Formula & Case & Method & Remark & Stable charge with the Fermi level at the VBM of amorphous ZrO2 [e] & Stable charge with the Fermi level at the CBM of amorphous ZrO2 [e] \\
\hline
V_O with added H near the a-ZrO2/a-Al2O3 interface & 0.6 Å from interface 1 on the amorphous ZrO2 side & r2SCAN & one site in one model; shallow levels aren't counted; the passivant doesn't stay bonded at the defect; a nearby site is lower; a lower state of another sort isn't counted; includes a wider rearrangement of the stack; its depth differs with its charge & 3 & 0.00 \\
a-ZrO2/a-SiO2 interface with a nearby oxygen vacancy & 2-coordinated site (all Si) in amorphous SiO2, 5.6 Å away from interface 2 & TASK & one site in one model; shallow levels aren't counted; includes a wider rearrangement of the stack & 2 & 0.00 \\